Simulation summary

Q: What does HSE give for SrFeScO₄ (#160)?
A: The HSE06 band gap is 3.24 eV.

Task: estimate the HSE result for Ni5MnO8 (C2/m).
Answer: HSE06 band gap 1.37 eV

Q: What does HSE give for SrMn₂O₄ (#40)?
A: The HSE06 band gap is 2.86 eV.

Q: What does HSE give for CrIrSi (#62)?
A: The HSE06 band gap is 0.12 eV.

Task: estimate the HSE result for Ni₂Mn₃Ti₃O₁₂ (#146).
Answer: HSE06 band gap 2.40 eV

Q: What does HSE give for BaCuBS₃ (#12)?
A: The HSE06 band gap is 2.36 eV.

Task: estimate the HSE result for double perovskite Sr₂FeIrO₆ (#12).
Answer: HSE06 band gap 0.00 eV

Task: estimate the HSE result for Ni₂TiTcO₆ (#148).
Answer: HSE06 band gap 3.39 eV

Task: estimate the HSE result for LaAc₃Fe₄O₁₂ (#6).
Answer: HSE06 band gap 3.68 eV

Task: estimate the HSE result for Li₂CoTiO₄ (#5).
Answer: HSE06 band gap 2.35 eV

Q: What does HSE give for SrEu(CO₃)₂ (#160)?
A: The HSE06 band gap is 3.07 eV.

Task: estimate the HSE result for Mn₂FeMoO₆ (#146).
Answer: HSE06 band gap 0.82 eV

Task: estimate the HSE result for FeV₂Se₄ (#8).
Answer: HSE06 band gap 0.53 eV

Q: What does HSE give for NiF3 (C2/c)?
A: The HSE06 band gap is 1.66 eV.

Q: What does HSE give for YNiO₃ (#62)?
A: The HSE06 band gap is 0.88 eV.

Q: What does HSE give for LiMnF₄ (#14)?
A: The HSE06 band gap is 3.74 eV.